When Pd on Hf's site in monoclinic HfO2 (space group P21/c) (charge -1, spin 1/2, about C1 symmetry, nucleus: O with 3 Hf at 2.14 to 2.29 Å and 1 Pd at 2.19 Å, 2.19 Å from the atom with the most spin) is calculated with r2SCAN on HSE06 geometries (remark: in a test radical the isotropic part was over 25% off the all-electron value), the isotropic hyperfine interaction with the oxygen-17 nucleus is -12.0 MHz and the uniaxial hyperfine constant b of the oxygen-17 nucleus (A∥ = a + 2b) is -2.19 MHz.